Calculated properties

According to r2SCAN, Ca3Ga4Al2 (C2/m) has a smallest interatomic separation of 2.549 Å. According to mBEEF, the La4InGa2(10-11) surface (R-3m) (4.5 Å thick) has a DOS within ~0.2 eV of E_F of 1.253 states/eV per atom. According to PBEsol, Ag2HgGeSe3Te (Cm) has an average volume per atom of 27.0 Å^3/atom. At the HSE06 level, an O_i^{0} center in CaInVF6 (P312) (27 atoms per supercell) shows a total spin magnetic moment of the cell of 4 μB. At the r2SCAN+SOC level, the HfPd2Cu(100) surface (Pmmn) (9.1 Å thick) shows a DOS within ~0.2 eV of E_F of 0.486 states/eV per atom. At the PBEsol level, an Ag_Ru center in Ti3MoRu2 (P4/mmm) (1 out of 8) shows a substitutional energy of 1.70 eV. According to r2SCAN, TaRhCoZn (F-43m) has a magnetization M of 0.25 μB/atom. At the r2SCAN level, Zr3Fe2Cu2P4 (P-3m1) shows a DOS within ~0.4 eV of E_F of 0.449 states/eV per atom. According to HSE06, the (001) surface of W2RuSe4 (P-1) (13.4 Å film) has a mean distance to the closest neighbouring atom of 2.485 Å, a separation of the film's two opposite outermost atomic planes of 12.02 Å and a smallest interatomic separation of 2.445 Å. According to PET-MAD-S 1.6 (machine-learned potential), Y6Au4AlGa (I4/mmm) has a Voigt–Reuss–Hill shear modulus of 30.41 GPa, a Hill-averaged Young's modulus of 80.49 GPa, an ω_max(Γ) of the simulation cell of 249.4 cm-1, an energy relative to the composition-weighted average of Y3Au2Al and Y3Au2Ga in their P4/mmm forms of -0.525 meV per atom, a Poisson's ratio from the Hill-averaged bulk and shear moduli of 0.323 and a longitudinal sound speed in the polycrystalline material of 3.710 km/s. At the r2SCAN level, the MoPd2Ge3(110) surface (Pmc2_1) (10.0 Å thick) shows a work function φ of 4.71 eV. At the MS1 level, a neutral Ge-on-Se antisite in Ge5S2SeTe2 (P1) (50-atom cell) shows a calculated energy gap between occupied and unoccupied states of 0.000 eV. According to HSE06, Ta3MoAs4P4 (Cm) has a DOS within ~0.4 eV of E_F of 0.213 states/eV per atom. According to HSE06, NbTi3O8 (C2/m) has a DOS within ~0.4 eV of E_F of 0.368 states/eV per atom. At the WC level, the (001) surface of RuPt2 (I4/mmm) (17.5 Å film) shows a DOS within ~0.2 eV of E_F of 1.349 states/eV per atom. According to PBEsol, a Cd_Ge center in beta-MoGe2 (10% Cd doping) has a DOS within ~0.4 eV of E_F of 0.394 states/eV per atom. According to MACE-MPA-0 (machine-learned potential), Pt2Co3Cu3 (C222) (remark: doubtful: the cell and its end members may not have kept one structure) has an energy relative to the composition-weighted average of PtCu3 and PtCo3 in their I4/mmm forms of 96.10 meV per atom. According to LDA, a Sn_Ga center in In2Ga2P3As (Fmm2) (1 out of 8) has a calculated energy gap between occupied and unoccupied states of 0.000 eV. According to N12, Zr3Ta2WC6 (P1) has a DOS within ~0.4 eV of E_F of 0.310 states/eV per atom. According to r2SCAN, Cu substituting for Ag (site 1 of 2) in PtAg3 (I4/mmm) (1 in 24) has a DOS within ~0.4 eV of E_F of 0.270 states/eV per atom. According to vdW-DF2, SrPdP (Amm2) has a ΔH_f of -1.04 eV/atom. According to r2SCAN+D3(BJ), a V_B^{0} center in CaCuBN (P4/nmm) (32-atom supercell, referenced to the pure elements) has an E_f of 2.72 eV. According to r2SCAN, Y6As4PBi (C2/m) has a DOS within ~0.4 eV of E_F of 0.104 states/eV per atom and an energy relative to the composition-weighted average of Y6As5Bi and Y6P5Bi in their C2/m forms of 0.768 meV per atom. At the r2SCAN level, a Br_S center in MgHgS2 (I-42d) (1 out of 16) shows an a-axis length of 5.830 Å, a unit-cell parameter c of 11.72 Å, a mean distance between the dopant and its 4 nearest neighbours of 2.880 Å and an atomic volume change ΔΩ/Ω_0 of 2.736 %. According to PBEsol+DMFT, CuFeSe2 (P-42m) has a largest screened d-shell local moment in the paramagnetic phase of 2.519 μB and an instantaneous d-shell moment (maximum over sites) of 2.811 μB. At the HSE06 level, a V_Sb^{0} center (next to 3 Cu) in Sr2NiCuSb2 (P-6m2) (24 atoms per supercell) (remark: doubtful) shows a DOS within ~0.4 eV of E_F of 0.191 states/eV per atom. At the r2SCAN level, the CsCl-type CaHg(110) surface (Pm-3m) (10.5 Å thick) shows a mean distance to the closest neighbouring atom of 3.207 Å, a separation of the film's two opposite outermost atomic planes of 8.045 Å and a smallest interatomic separation of 3.191 Å. According to LDA, a Pd_Rh center (next to 12 Rh) in YRh7 (Fm-3m) (1 out of 28) has a DOS within ~0.4 eV of E_F of 1.071 states/eV per atom. At the r2SCAN level, a V_Sn^{0} center (next to 2 Ge and 2 Sn) in Sn2Ge5 (P-1) (28-site supercell, μ_Sn at the Sn-rich limit) shows an E_f of 2.01 eV. According to HSE06, a Ti_V center in VWRh6 (P-6m2) (1 out of 6) (remark: doubtful: it includes the strain energy of another functional's geometry) has a substitutional energy of -1.31 eV. According to r2SCAN, RbNaHgF6 (P312) (remark: doubtful: the cell's symmetry or starting geometry may have kept it from a lower structure) has a DOS within ~0.2 eV of E_F of 1.223 states/eV per atom. According to PBEsol, the Ti4Ni2P3(010) surface (Amm2) (5.4 Å thick) has a DOS within ~0.2 eV of E_F of 1.224 states/eV per atom.